Nb (Im-3m, #229), point defect Cr_Nb by r²SCAN → net Bader charge of chromium -0.20 e, local magnetic moment on Cr 2.78 Bohr magnetons, relaxation volume ΔV_rel -3.6 Å³, closest Cr-Nb contact 2.84 Å
AlTi2C (P63/mmc, #194), point defect Cr_Al by r²SCAN → net Bader charge of chromium -0.56 e, local magnetic moment on Cr 3.55 Bohr magnetons, relaxation volume ΔV_rel 0.9 Å³, closest Cr-Ti contact 2.89 Å, closest Cr-Al contact 3.01 Å
chromium interstitial in amorphous Si3N4, charge +2, mean over cells' lowest sites by r²SCAN (remark: a learned potential made the glass; the guest binds to a flaw of the glass in some cells) → QB(Cr) 1.33 e, spin moment of the whole cell (N↑ − N↓) 4 Bohr magnetons
AlSc (Pm-3m, #221), point defect Cr_Sc by r²SCAN → net Bader charge of chromium -0.13 e, local magnetic moment on Cr 3.54 Bohr magnetons, relaxation volume ΔV_rel -6.5 Å³, closest Cr-Al contact 2.75 Å, closest Cr-Sc contact 3.39 Å